DFT results

interstitial B at the coincidence interface of Al-terminated θ-CuAl2(001) with N-terminated WC-type TaN(0001), most stable site, one solute atom per 1.08 nm², matched at 3:15 surface cells, rotated by 15°, TaN strained by 0.1% and -3.7%
functional: r²SCAN
remark: an idealized interface, with no sites tried inside the TaN
shortest B-Cu distance from the solute: 2.07 Å
shortest B-Al distance from the solute: 2.24 Å
Voronoi volume of the B solute: 10.5 Å³